DFT results

Within DD-RSH-CAM, LiNaS (P6_3/mmc, no. 194) is found to have a calculated band gap of 5.32 eV.

Within hybrid DFT (HSE06), schafarzikite-type MgSb2O4 is found to have a calculated band gap of 3.34 eV.

Re2WMg2O12 (Pbcn, no. 60) was studied in DFT (r2SCAN), where its calculated band gap equals 3.51 eV.

Within hybrid DFT (HSE06), MnNaP (P4/nmm, no. 129) is found to have a calculated band gap of 1.68 eV.

Within DFT (r2SCAN), TiHfCa2O6 (P2_1/c, no. 14) is found to have a calculated band gap of 3.47 eV.

IrNaS2 (R-3m, no. 166) was studied in DFT (r2SCAN), where its calculated band gap equals 1.35 eV.

InSr4Ge3 (Imm2, no. 44) was studied in DFT (r2SCAN), where its calculated band gap equals 0.00 eV.

ZnBaAsH (P3m1, no. 156) was studied in G0W0 with spin-orbit coupling, where its calculated band gap equals 1.90 eV.

Al4Ti3Li (P4/mmm, no. 123) was studied in DFT (PBEsol), where its calculated band gap equals 0.00 eV.

Within DFT (r2SCAN), NiNaSe (P4/nmm, no. 129) is found to have a calculated band gap of 0.00 eV.

Within hybrid DFT (HSE06), LiOH (P4/nmm) is found to have a calculated band gap of 6.04 eV.

NaH (F-43m, no. 216) was studied in hybrid DFT (HSE06), where its calculated band gap equals 4.63 eV.

Experiment gives GeS2 (amorphous) an optical gap of 3.15 eV. GeS2 (Pnma, no. 62) was studied in DFT (r2SCAN), where its calculated band gap equals 1.67 eV.

AcTe2Se (Cmcm) (no spin) was studied in r²SCAN+rVV10, where its calculated band gap equals 0.00 eV.

CaNaSbTe3 (Imm2, no. 44) was studied in DFT (r2SCAN), where its calculated band gap equals 0.19 eV.

In the lab, AlCuS2 (I-42d) shows a band gap of 3.5 eV (chalcopyrite, direct). Within DD-r²SCANH with spin-orbit coupling, chalcopyrite AlCuS2 is found to have a calculated band gap of 3.47 eV.

Experimentally, InGaP2 (R3m) has a band gap of 1.85 eV (CuPt-ordered, 298 K, ordered alloy, smallest gap observed). CuPt-ordered InGaP2 (R3m) was studied in hybrid DFT (HSE06), where its calculated band gap equals 1.54 eV.

Within evGW0, LiNbS2 (R3m) is found to have a calculated band gap of 1.06 eV.

Within hybrid DFT (HSE06), CdAg2GeSe4 (I-4, no. 82) is found to have a calculated band gap of 1.16 eV.

Within GW (G₀W₀@r²SCAN), RbNbP2O8 (R-3, no. 148) is found to have a calculated band gap of 5.71 eV.

MnKSb (Cmcm, no. 63) was studied in hybrid DFT (HSE06), where its calculated band gap equals 1.60 eV.

Rb2AuBi (Cmcm) was studied in DFT (r2SCAN), where its calculated band gap equals 1.16 eV.

AlGa3Mg2N4 (P3m1, no. 156) was studied in hybrid DFT (HSE06), where its calculated band gap equals 2.52 eV.

In experiments on RbGeBr3 (perovskite), the band gap is 2.74 eV. Within hybrid DFT (HSE06), RbGeBr3 (R3m, no. 160) is found to have a calculated band gap of 1.03 eV.